InGeSbTe4 (space group I-4m2) was studied in PBEsol, where its ρ_calc equals 6.458 g/cm^3, its average nearest-neighbor distance equals 2.953 Å, its lattice constant a equals 5.986 Å, its cell parameter along the c axis equals 11.76 Å and its mean distance d_avg of the 6 nearest atoms from the In site equals 2.988 Å. Experiment gives InGeSbTe4 (trigonal) a density of 6.4722 g/cm³ (X-ray density from lattice parameters). Within PBE, Ta (space group Fm-3m) is found to have a ρ_calc of 15.96 g/cm^3, an average nearest-neighbor distance of 2.986 Å, a lattice constant a of 4.223 Å and a mean distance d_avg of the 12 nearest atoms from the Ta site of 2.986 Å. In the lab, Ta (bcc, Im-3m) shows a density of 16.69 g/cm³ (293 K). RhAuGe2 (space group Pmn21) was studied in PBE, where its ρ_calc equals 10.83 g/cm^3, its average nearest-neighbor distance equals 2.514 Å, its lattice constant a equals 3.717 Å, its cell parameter along the b axis equals 5.840 Å, its cell parameter along the c axis equals 6.288 Å and its mean distance d_avg of the 10 nearest atoms from the Rh site equals 2.778 Å. Within LDA, La2MnTiO6 (space group Fm-3m) is found to have a ρ_calc of 7.174 g/cm^3, an average nearest-neighbor distance of 2.049 Å, a lattice constant a of 7.613 Å and a mean distance d_avg of the 6 nearest atoms from the Mn site of 1.883 Å. Within PBEsol, PbSnO3 (space group Pca21) is found to have a ρ_calc of 8.400 g/cm^3, an average nearest-neighbor distance of 2.092 Å, a lattice constant a of 5.232 Å, a cell parameter along the b axis of 10.55 Å, a cell parameter along the c axis of 5.356 Å and a mean distance d_avg of the 5 nearest atoms from the Pb site of 2.545 Å. Measurements on PbSnO3 (phase not stated) find a density of 8.1 g/cm³. Within PBE, cubic SrTiO3 (space group Pm-3m) (-4.5% biaxial strain in the (001) plane) is found to have a ρ_calc of 5.286 g/cm^3, an average nearest-neighbor distance of 2.068 Å, a shortest bond length from Ti to its first coordination sphere of 1.882 Å, a largest Ti–ligand distance in the first coordination shell of 2.034 Å and a (001) out-of-plane strain of 3.237 %. Experiment gives unstrained SrTiO3 (Pm-3m) a density of 5.1 g/cm³ (synthetic, specific gravity). PbSn4Se5 (space group I4/mmm) was studied in PBEsol, where its ρ_calc equals 6.678 g/cm^3, its average nearest-neighbor distance equals 2.961 Å, its lattice constant a equals 4.231 Å, its cell parameter along the c axis equals 29.92 Å and its mean distance d_avg of the 6 nearest atoms from the Se site equals 2.992 Å. Within PBEsol, CaCu2P2 (space group I4/mmm) is found to have a ρ_calc of 5.009 g/cm^3, an average nearest-neighbor distance of 2.467 Å, a lattice constant a of 3.961 Å, a cell parameter along the c axis of 9.682 Å and a mean distance d_avg of the 5 nearest atoms from the P site of 2.342 Å. Within rev-vdW-DF2, Ag2PbPI (space group P3m1) is found to have a ρ_calc of 7.264 g/cm^3, an average nearest-neighbor distance of 2.680 Å, a lattice constant a of 4.365 Å, a cell parameter along the c axis of 8.047 Å and a mean distance d_avg of the 7 nearest atoms from the P site of 2.709 Å. Within PBEsol, PtInSn (space group F-43m) (+1.2% uniaxial strain along [001]) is found to have a ρ_calc of 10.80 g/cm^3, an average nearest-neighbor distance of 2.776 Å, a shortest bond length from In to its first coordination sphere of 2.776 Å, a largest In–ligand distance in the first coordination shell of 2.776 Å and an average transverse strain of -0.415 %. Within PBE, AuLiGa2 (space group Fm-3m) is found to have a ρ_calc of 8.616 g/cm^3, an average nearest-neighbor distance of 2.780 Å, a lattice constant a of 6.421 Å and a mean distance d_avg of the 8 nearest atoms from the Li site of 2.780 Å. cristobalite-type AlPO4 (space group I-4) was studied in PBE, where its ρ_calc equals 2.093 g/cm^3, its average nearest-neighbor distance equals 1.573 Å, its lattice constant a equals 5.094 Å, its cell parameter along the c axis equals 7.457 Å and its mean distance d_avg of the 4 nearest atoms from the Al site equals 1.751 Å. As measured, AlPO4 (berlinite, P3121) has a density of 2.64 g/cm³.